{"compound": "LaRuIrP2", "space_group": "P4/nmm", "system": "(100) surface, 4.2 Å film", "method": "DFT (PBEsol)", "surface energy [J/m²]": 1.61}
{"compound": "ZrPt5As", "space_group": "P4/mmm", "system": "Ga replacing As, 1 out of 4", "method": "r²SCAN+D3(BJ)", "density of states within about 0.4 eV of the Fermi energy [states/eV per atom]": 0.335}
{"compound": "CaNiAl", "space_group": "Pbcm", "method": "HSE06 hybrid DFT", "remark": "doubtful: it includes the strain energy of another functional's geometry", "enthalpy of formation [eV per atom]": -0.39}
{"compound": "Y3Fe4Ga4", "space_group": "I-43m", "system": "(001) surface, 10.9 Å film", "method": "DFT (PBEsol)", "remark": "doubtful", "net magnetic moment μ [μB/atom]": 0.15}
{"compound": "BaInP", "space_group": "Pnma", "system": "(100) surface plane, film 7.6 angstroms in thickness", "method": "DFT (PBEsol)", "work function φ [eV]": 3.33}
{"compound": "HfGeN2O", "space_group": "Cc", "system": "(010) surface plane, film 12.3 angstroms in thickness", "method": "HSE03", "electron affinity (EA) [eV]": 2.70}
{"compound": "HfZr3Se8", "space_group": "R-3m", "system": "sheet, 2 layers", "method": "HISS+SOC", "theoretical electronic band gap [eV]": 1.16}
{"compound": "BaSr2AlO4F", "space_group": "I4/mcm", "system": "Bi substituting for Sr, 1 in 8", "method": "r2SCAN meta-GGA", "net spin magnetic moment per cell [Bohr magnetons]": 1, "maximum site-projected spin moment [Bohr magnetons]": 0.211}
{"compound": "ordered Ag4Al1.5Ga1.5", "space_group": "Pm", "method": "r2SCAN meta-GGA", "theoretical electronic band gap [eV]": 0.00}
{"compound": "VRhNiZn", "space_group": "P4mm", "system": "(110) surface plane, film 7.7 angstroms in thickness", "method": "DFT (PBEsol)", "surface energy [J/m²]": 2.27}
{"compound": "HfPdSi2", "space_group": "Pmc21", "system": "(010) surface plane, film 13.9 angstroms in thickness", "method": "EV93", "work function φ [eV]": 3.06}
{"compound": "CuHgF5", "space_group": "C2/m", "method": "r2SCAN meta-GGA", "cell parameter a [Å]": 7.575, "b [Å]": 8.027, "unit-cell parameter c [Å]": 3.794}
{"compound": "iridium (Ir)", "space_group": "I4/mmm", "system": "substitutional Re, 1 out of 36", "method": "DFT (PBEsol)", "density of states within about 0.4 eV of the Fermi energy [states/eV per atom]": 0.912}
{"compound": "Pt5Al", "space_group": "P4/mmm", "system": "(110) surface plane, film 3.9 angstroms in thickness", "method": "HSE06 hybrid DFT", "remark": "doubtful: it includes the strain energy of another functional's geometry", "surface energy [J/m²]": 1.93}
{"compound": "In3Al4AsSb6", "space_group": "R3m", "system": "neutral interstitial Cu atom, 42-site supercell", "method": "HSE06 hybrid DFT", "theoretical widest band gap in the vicinity of the Fermi level [eV]": 0.403, "theoretical E_gap (HOMO-LUMO) [eV]": 0.000}
{"compound": "Sb6S4Te5", "system": "neutral Te-on-S antisite (site 1 of 4) in a sheet, 30-site supercell", "method": "MS0", "remark": "doubtful", "ionization potential (IP) [eV]": 4.99}
{"compound": "Zr4NiSn", "space_group": "P4/mcc", "method": "r²SCAN-L", "density of states within about 0.4 eV of the Fermi energy [states/eV per atom]": 1.202}
{"compound": "SrCu2Al3", "space_group": "Cmcm", "system": "neutral Al vacancy (7-fold site), 24 atoms per supercell, pure elements as reference", "method": "PET-OMat-S (machine-learned potential)", "energy of formation [eV]": 1.48}
{"compound": "Cu3Nb2O8", "space_group": "P-1", "system": "(010) surface plane, film 9.6 angstroms in thickness", "method": "PET-OMat-S (machine-learned potential)", "remark": "not the ground state", "surface energy [J/m²]": 1.81}
{"compound": "ScCoGe", "space_group": "P-62m", "method": "DFT (PBEsol)", "elastic constant C33 [GPa]": 211.8, "elastic constant C44 [GPa]": 103.1, "isotropic Poisson ratio (VRH)": 0.270, "longitudinal acoustic velocity (polycrystalline average) [km s⁻¹]": 6.150, "transverse elastic wave velocity in the polycrystal [km s⁻¹]": 3.452, "θ_D^el [K]": 466.7}
{"compound": "ordered W0.5Mo2.5Al", "space_group": "P-4m2", "method": "DFT-LDA", "density of states within about 0.4 eV of the Fermi energy [states/eV per atom]": 0.441}
{"compound": "VRuCoPt", "space_group": "Pmmm", "system": "neutral Ru-on-vanadium antisite, 32 atoms per supercell, pure elements as reference", "method": "HSE06 hybrid DFT", "remark": "doubtful: it includes the strain energy of another functional's geometry", "energy of formation [eV]": 2.64}
{"compound": "MgTi2C", "space_group": "P63/mmc", "system": "neutral Mg vacancy, 32-atom cell", "method": "HSE06 hybrid DFT", "density of states within about 0.4 eV of the Fermi energy [states/eV per atom]": 0.485}
{"compound": "CuAu-type copper indium sulfide", "system": "Li replacing Cu, 1 out of 8", "method": "DFT (PBEsol)", "theoretical E_gap (HOMO-LUMO) [eV]": 0.112}
{"compound": "PbTi2O5", "space_group": "Pmmn", "system": "(100) surface plane, film 3.7 angstroms in thickness", "method": "HSE06 hybrid DFT", "surface energy [J/m²]": 0.48}
{"compound": "Mn8N", "space_group": "Fm-3m", "system": "(111) surface, 16.5 Å film", "method": "BEEF-vdW", "remark": "doubtful", "net magnetic moment μ [μB/atom]": 0.23}
{"compound": "GaAl3B2P6", "space_group": "C2", "system": "Ge replacing P (next to 2 Al and 2 B), 1 out of 18", "method": "r2SCAN meta-GGA", "substitution energy [eV]": 1.79}
{"compound": "Ga2Al", "space_group": "P4/mmm", "method": "r2SCAN meta-GGA", "density of states within about 0.4 eV of the Fermi energy [states/eV per atom]": 0.365}
{"compound": "Mg2Zn2Se3Te", "space_group": "Cm", "method": "HSE06 hybrid DFT", "average volume per atom [Å3/atom]": 26.3}
{"compound": "alpha-mercuric sulfide", "system": "vanadium replacing Hg, 1 out of 12", "method": "r²SCAN+rVV10", "unit-cell parameter c [Å]": 9.583, "average of the 2 shortest interatomic distances from the doping site [Å]": 2.479, "relative change in mean atomic volume [%]": -3.676}
{"compound": "ditungsten nitride (W2N)", "space_group": "P63/mmc", "system": "C replacing N, 1 out of 8", "method": "HSE06 hybrid DFT", "substitution energy [eV]": 0.55}
{"compound": "BaYCuSe3", "space_group": "P21/m", "method": "r²SCAN+SOC", "remark": "doubtful: it includes the strain energy of another functional's geometry", "enthalpy of formation [eV per atom]": -1.82}